Computed values

Within PET-OMAD-S (machine-learned potential), Heusler AlRu2Ti is found to have a formation energy of -0.77 eV/atom.